- Ba₂YAu₅S₆ (#12): DFT (PBEsol) ΔHf -0.95 eV per atom